DFT (r2SCAN) gives a Ga atom (bonded to 5 O; 3.54 Å from the defect) at interstitial H (charge -1; as a hydroxyl; nearest metals Zn at 2.3 Å, Zn at 2.4 Å, Ga at 2.6 Å, Zn at 2.8 Å and Ga at 3.1 Å) in In-Ga-Zn oxide (amorphous, 1:2:1 metal atomic ratio) (remark: such values missed their lab check; a learned potential made the glass; metals trap two of the electrons, and in HSE06 such forms are almost never as stable as charge +1) a ⁷¹Ga quadrupolar coupling constant C_Q of 19.6 MHz and an electric field gradient asymmetry parameter of 0.50.